Simulation summary

reactant complex of the gas-phase protolysis Ru(Me-amd)2(CO)2 + (CH3)2NNH2 → Ru(CH3N(CH3)NH)(Me-amd)(CO)2 + HMe-amd, singlet; HMe-amd: N,N'-dimethylacetamidine, Me-amd: N,N'-dimethylacetamidinate; ωB97X-D3(BJ); Ru-N distance (bond that the reaction breaks): 2.14 Å; Ru-N Mayer bond order (bond that the reaction breaks): 0.51; H-N distance (bond that the reaction breaks): 1.08 Å; H-N Mayer bond order (bond that the reaction breaks): 0.85; Ru-N distance (bond that the reaction forms): 2.12 Å; Ru-N Mayer bond order (bond that the reaction forms): 0.56